Calculated properties

WSiC2 (P3m1), neutral carbon vacancy (next to 4 W), 32-atom simulation cell, with respect to the elemental phases; PET-OMAD-S (machine-learned potential); formation energy 0.0 eV
Al2Ga5Sb7 (Imm2), neutral gallium vacancy (site 2 of 3), 28-atom simulation cell, with respect to the elemental phases; PBEsol (remark: doubtful); formation energy 2.1 eV
MoSeTe (P-6m2), neutral Mo vacancy (next to 6 Te), 24-atom cell, from the pure elements; SevenNet-0 (machine-learned potential) (remark: doubtful: it includes the strain energy of another functional's geometry); formation energy 1.7 eV
Al2Ti (Cmmm), neutral aluminum vacancy (site 1 of 3), 36-atom supercell, Ti-rich conditions; PET-OMat-S (machine-learned potential); formation energy 1.0 eV
ordered InP0.4As0.2Sb0.4 (P1), neutral antimony vacancy (site 1 of 2), 30-atom simulation cell, with respect to the elemental phases; MACE-MPA-0 (machine-learned potential); formation energy 1.6 eV
θ-Al2O3 (C2/m), neutral O vacancy (site 1 of 3), 30-atom cell, Al-rich; SevenNet-0 (machine-learned potential); formation energy 2.3 eV
ordered Ga0.6Al0.4Sb (Cm), neutral antimony vacancy (site 3 of 5), 30-atom simulation cell, with respect to the elemental phases; PET-OMat-S (machine-learned potential); formation energy 2.7 eV
ordered Ge0.5Sn0.5O2 (Cmmm), neutral antisite germanium on the tin sublattice, 24-atom simulation cell, with respect to the elemental phases; LDA; formation energy -0.2 eV
GeSi2N4 (I-42d), neutral silicon vacancy, 28-atom simulation cell, with respect to the elemental phases; PBE; formation energy 10.2 eV
Ti3CN2 (I4/mmm), neutral Ti vacancy (next to 4 C and 2 N), 30-atom cell, from the pure elements; LDA (remark: doubtful: it includes the strain energy of another functional's geometry); formation energy 6.8 eV
Sn2ZrS4Se2 (P3m1), neutral interstitial tin, 36-atom simulation cell, with respect to the elemental phases; PBE+D3(BJ); formation energy 0.5 eV
InSc2N3 (P-3m1), neutral fluorine in an interstitial position, 24-atom simulation cell, with respect to the elemental phases; PW91 (remark: doubtful: it includes the strain energy of another functional's geometry); formation energy 1.6 eV
AgScCs2Cl6 (Fm-3m), neutral chlorine vacancy, 30-atom simulation cell, with respect to the elemental phases; AM05 (remark: doubtful: it includes the strain energy of another functional's geometry); formation energy 3.6 eV
6H-SiC (P63mc), neutral C-on-Si antisite (site 1 of 3), 48-atom cell, C-rich; revPBE (remark: doubtful: it includes the strain energy of another functional's geometry); formation energy 2.7 eV
Y3LaO6 (P3m1), neutral interstitial oxygen, 30-atom simulation cell, with respect to the elemental phases; r2SCAN+rVV10; formation energy 0.6 eV
MgSr2B2S6 (C2/m), neutral sulfur vacancy (3-fold site), 33-atom simulation cell, with respect to the elemental phases; PET-OMat-S+D3(BJ) (machine-learned potential); formation energy 3.8 eV
Ge2SiN4 (Imma), neutral nitrogen vacancy (next to 2 Ge and 2 Si), 28-atom simulation cell, with respect to the elemental phases; PET-OMat-S (machine-learned potential); formation energy 2.2 eV
C15 Al2Sc (Fd-3m), neutral antisite aluminum on the scandium sublattice, 24-atom supercell, Sc-rich conditions; SevenNet-l3i5 (machine-learned potential); formation energy 2.4 eV
W4S3O5, neutral sulfur vacancy (site 1 of 2) in a sheet, 36-atom simulation cell, with respect to the elemental phases; r2SCAN; formation energy 2.6 eV
Li4NI (R-3m), neutral lithium vacancy (6-fold site), 24-atom simulation cell, with respect to the elemental phases; PBE; formation energy 1.1 eV
AgTa2 (Cmmm), neutral tantalum vacancy (14-fold site), 36-atom supercell, Ag-rich conditions; PBE; formation energy 2.3 eV
In6Se5S (P1), neutral lithium in an interstitial position, 36-atom simulation cell, with respect to the elemental phases; PBEsol+D3 (remark: doubtful: it includes the strain energy of another functional's geometry); formation energy -0.8 eV
Na3Cl2I (P-3m1), neutral H interstitial, under +2.4% of biaxial strain in the (0001) plane (on the ordered crystal's own axes), 24-atom cell, from the pure elements; PBE; formation energy 2.3 eV
RbBe2BO3F2 (R32), neutral B vacancy, 36-atom cell, from the pure elements; PW91 (remark: doubtful: it includes the strain energy of another functional's geometry); formation energy 11.6 eV